Calculated properties

Within r2SCAN, In_Zn at the Se core of the 30° Shockley partial dislocation in cubic Se1 Zn1 (F-43m) (Burgers vector 1/6⟨112⟩, line along ⟨110⟩, glide plane (111), lowest core structure found, one defect per 16.0 Å of line) is found to have an In nearest-neighbour distance at the dislocation core (q = +1) of 2.54 Å, a net atomic charge of In at the dislocation core from Löwdin population analysis, charge state +1 of 0.41 e, a separation between the most favourable binding site and the centre of the dislocation core in charge state +1 of 0.5 Å and an excess Voronoi volume, in the undecorated dislocation core, of the lowest-energy site for defect charge +1 of -2.2 %.